Simulation summary

At the r2SCAN meta-GGA level, ordered Mg0.25Zn0.75S0.75Se0.25 (Amm2, #38) shows a unit cell dimension a of 3.905 Å, a cell parameter along the b axis of 7.822 Å, a c-axis length of 11.06 Å, a D_calc of 3.888 g cm⁻³, a mean NN distance of 2.358 Å and a minimum distance from Se to its nearest neighbors of 2.444 Å.
At the HSE12s level, Ge2 Nb2 Y1 (I4/mmm, #139) shows a density of states within about 0.2 eV of the Fermi energy of 0.238 states/eV per atom.
At the AM05 level, ordered In0.5Ga0.5P0.5Sb0.5 (Pmn21, #31) shows a density of states within about 0.2 eV of the Fermi energy of 0.022 states/eV per atom.
According to MEAM (force field), B2 CoFe (+2.4% biaxial strain in the (110) plane, other dimensions held) (remark: without LO-TO splitting) has a maximum zone-center phonon frequency (no LO-TO splitting) of 275 cm⁻¹.
According to GGA-PBEsol, rubidium hexafluoroiridate(V) (RbIrF6) (R-3m, #166) (remark: without LO-TO splitting) has a maximum zone-center phonon frequency (no LO-TO splitting) of 649 cm⁻¹.
According to MACE-MPA-0 (machine-learned potential), zinc zirconate (ZnZrO3) (R3c, #161) (remark: without LO-TO splitting) has a maximum zone-center phonon frequency (no LO-TO splitting) of 697 cm⁻¹.
According to GGA-PBEsol, ordered LiAgSe0.75S0.25 (Cm, #8) has a formation energy from the elements of -0.6 eV atom⁻¹.
According to N12, Al1 Cu1 Ti2 (P4/mmm, #123) has a lowest zone-centre optic mode frequency (negative when imaginary) of 173.8 cm⁻¹.
At the DFT-LDA level, AlNbO4 (Cmmm) shows a conduction-band effective mass of 0.83 m0.
According to rVV10, InGeCrF6 (P3) has a D_calc of 3.985 g cm⁻³, a mean NN distance of 2.012 Å and a unit cell dimension a of 5.702 Å.
According to HSE06 hybrid DFT, La1 Lu1 P2 (R-3m, #166) has a calculated E_g of 0.0 eV.
According to GGA-PBEsol, Al1 O6 Sc1 W1 (P312, #149) has a conduction-band effective mass of 1.15 m0.
At the HSE06 hybrid DFT level, Cl5 Cs1 Ga1 K1 (Imm2, #44) (remark: doubtful: it includes the strain energy of another functional's geometry) shows a ΔH_mix relative to Cs2GaCl5 (I4mm) and K2GaCl5 (I4mm) of 7.464 meV/atom.
At the r2SCAN meta-GGA level, In1 N3 Sc2 (P-3m1, #164) (-1.2% biaxial strain in the (0001) plane) shows a perpendicular strain ε_⊥ along the (0001) normal of 0.587 %.
According to PET-OMat-S (machine-learned potential), Cd1 Se2 Te1 Zn2 (P3m1, #156) has a cell volume per atom of 28 A^3/atom.
According to HSE06 hybrid DFT, ordered Al0.5Ga0.5Sb0.25As0.75 (Pmm2, #25) has a cell volume per atom of 24 A^3/atom.
According to SOGGA, Cd2 Mn1 Se3 (P63mc, #186) (remark: not the ground state) has a largest local spin magnetic moment μ_spin of 4.292 Bohr magnetons.
According to MS2, Sc3ZnC (Pm-3m) has a density of states within about 0.4 eV of the Fermi energy of 0.872 states/eV per atom.
At the TPSS level, Al2 N3 Sc1 (I-4m2, #119) (remark: doubtful: it includes the strain energy of another functional's geometry) shows a formation energy from the elements of -1.4 eV atom⁻¹.
At the HSE06 hybrid DFT level, Pb3 S4 Sn1 (C2/m, #12) (-0.75% biaxial strain in the (001) plane) (remark: doubtful) shows a calculated E_g of 0.5 eV.
According to HSE06 hybrid DFT, Mo1 N2 W1 Zr1 (Cc, #9) (remark: doubtful: it includes the strain energy of another functional's geometry) has a formation energy from the elements of -0.7 eV atom⁻¹.
According to HSE06 hybrid DFT, Be1 Ca2 O3 (Imm2, #44) has a calculated E_g of 4.1 eV.
According to r2SCAN meta-GGA, In1 Zn3 (I4/mmm, #139) (remark: without LO-TO splitting) has a maximum zone-center phonon frequency (no LO-TO splitting) of 159 cm⁻¹.
According to GGA-PBEsol, niobium indium carbide (Nb2InC) (R-3m, #166) (on the lattice of Zr2InC) has a (ρλ)_ab of 15.57 10⁻¹⁶ Ω m² and a ρλ along the c-axis of 12.62 10⁻¹⁶ Ω m².